At the r2SCAN+D4 level, Na2AgI3 in Immm shows a hole mass (harmonic mean over directions) of 1.261 m_e.
According to WC, S5 Sn1 Sr4 in I4/mmm has a hole mass (harmonic mean over directions) of 0.148 m_e.
According to DFT-PBEsol, MgIn2Te4 in I4/m has a hole mass (harmonic mean over directions) of 0.482 m_e, a shear modulus (Hill average) of 11.82 GPa, a Young's modulus (Hill average) of 29.17 GPa, an elastic constant C11 of 28.52 GPa and an elastic constant C12 of 9.67 GPa.
At the DFT (LDA) level, YVS4 in I41/amd shows a hole mass (harmonic mean over directions) of 0.981 m_e.
At the mBEEF level, K2AcSbS4 in P2/m (remark: doubtful) shows a hole mass (harmonic mean over directions) of 1.263 m_e.
According to DFT-r2SCAN, Br4 Li2 Zn1 in P4̄2m has a hole mass (harmonic mean over directions) of 1.296 m_e.
At the DFT-r2SCAN level, Au1 Cu2 Se4 V1 in P4̄2m shows a hole mass (harmonic mean over directions) of 0.512 m_e.
At the DFT-PBEsol level, Mg1 N2 Ti1 in Pmmn shows a hole mass (harmonic mean over directions) of 0.467 m_e.
At the DFT-r2SCAN level, In4 O9 Sr3 in R32 (remark: doubtful) shows a hole mass (harmonic mean over directions) of 1.956 m_e.
According to DFT-PBEsol, Ga1 La1 Se2 in P2₁ has a hole mass (harmonic mean over directions) of 0.435 m_e, a shear modulus (Hill average) of 37.27 GPa, a Young's modulus (Hill average) of 92.11 GPa, a Poisson's ratio (Hill average) of 0.236 and a longitudinal speed of sound in a polycrystal of 4.119 km/s.
At the DFT-r2SCAN level, Ba1 Cu2 Ge1 Se4 in I222 shows a hole mass (harmonic mean over directions) of 0.528 m_e.
According to DFT (LDA), Ba2 Bi1 Br1 Ca2 Te2 in I4/mmm has a hole mass (harmonic mean over directions) of 0.299 m_e.
At the GAM level, Li3Ba2SrP3 in R32 shows a hole mass (harmonic mean over directions) of 0.200 m_e, a shear modulus (Hill average) of 21.92 GPa, a Young's modulus (Hill average) of 54.26 GPa, a highest zone-centre vibration of the computed cell of 351.5 cm⁻¹, a Poisson's ratio (Hill average) of 0.238 and a longitudinal speed of sound in a polycrystal of 4.262 km/s.
At the PBEsol+U level, Ca1 La1 O6 Ta1 Zn1 in Cm (remark: doubtful) shows a hole mass (harmonic mean over directions) of 0.878 m_e.
According to DFT-PBEsol, Au2 Cd1 S4 Si1 in Pmn2₁ (remark: doubtful) has a hole mass (harmonic mean over directions) of 0.660 m_e.
At the DFT-r2SCAN level, MgHg2S3 in Cc shows a hole mass (harmonic mean over directions) of 0.389 m_e.
At the DFT-r2SCAN level, YAgS2 in P3m1 shows a hole mass (harmonic mean over directions) of 0.995 m_e.
At the DFT-r2SCAN level, Be2 Bi3 Sb1 Si2 in C2 shows a hole mass (harmonic mean over directions) of 0.146 m_e, a highest zone-centre vibration of the computed cell of 480.2 cm⁻¹ and an energy of mixing from BeSiSb2 and BeSiBi2 in the I-42d structure of 0.920 meV/atom.
According to DFT (LDA), Sb4O4SeS in Pm has a hole mass (harmonic mean over directions) of 2.318 m_e.
At the PBEsol+SOC level, ordered Sc₀.₅In₀.₅N in R3m shows a hole mass (harmonic mean over directions) of 0.922 m_e.
According to r2SCAN+D3(BJ)-ATM, CuGaC4PN3 in R3m (remark: doubtful) has a hole mass (harmonic mean over directions) of 3.121 m_e.
At the MS-PBEl level, Sc4SSe3Te2 in R3m shows a hole mass (harmonic mean over directions) of 0.476 m_e.
At the DFT-r2SCAN level, ordered In₀.₄Al₀.₆As₀.₈Sb₀.₂ in R3m shows a hole mass (harmonic mean over directions) of 0.208 m_e.
According to PBEsol+D3, RbInO2 in R-3m (remark: doubtful) has a hole mass (harmonic mean over directions) of 1.276 m_e.